With r²SCAN, we obtain for TiRhZn2 in F-43m a real relative permittivity (n² − k²) at 633 nm of 0.62 and an optical dielectric constant (imaginary part, 633 nm) of 27.
With r²SCAN, we obtain for SrZnIrO5 in C2/c a density-of-states mass of conduction electrons of 2.3 m₀, a NC (300 K) of 9e+19 cm^-3, an E(next same-spin CB) − E(lowest CB) of 0.02 eV, an effective mass of a hole (m*h) of 3.7 m₀, a density-of-states mass md* for holes of 8.0 m₀ and a hole effective density of states (Nv) at 300 K of 5.7e+20 cm^-3.
Calculations on FrLiAmO3 in Cmcm with r²SCAN yield a magnetization M of 0.83 μ_B/atom.
With r2SCAN+rVV10 shifted to the HSE06 gap, we obtain for C24H28LiN8PrS4 in I-4 (remark: 4f levels left out) a threshold energy for direct absorption of 1 per micrometer of 3.57 eV, a calculated E_onset − Eg of 0.23 eV, a threshold energy for direct absorption of 10 per micrometer of 3.97 eV, a 589 nm absorption coefficient due to k-conserving transitions of 0.00 per μm and a maximum theoretical PV efficiency for a 0.5-micrometer-thick absorber (direct absorption only) of 1.1 %.
Calculations on GdCo3 in R-3m with r²SCAN yield a density ρ of 9.33 g/cm^3. In experiments on GdCo3 (R-3m), the density is 9.26 g/cm³.
With r²SCAN, we obtain for La3Ni4Al2 in C2/m a ratio of absorption cross-section to particle volume for a small sphere suspended in water at wavelengths of 400 to 700 nm of 16 μm²/μm³ and a ratio of absorption cross-section to particle volume for a small sphere suspended in water at wavelengths of 700 to 1350 nm of 5.1 μm²/μm³.
Calculations on Cs2LiIrBr6 in P-3m1 with r2SCAN+rVV10 yield an in-plane (ab) hole effective mass of 4.0 m₀ and a c-axis hole effective mass of 2.1 m₀.
With r²SCAN, we obtain for Zr3Mn2Pt in P4/mmm a modulus of rigidity of 27.7 GPa, a Young's modulus (Y) of 75.5 GPa, a Poisson coefficient of 0.36, a density ρ of 8.59 g/cm^3, a bulk modulus B of 90.1 GPa and a universal anisotropic index of 1.8.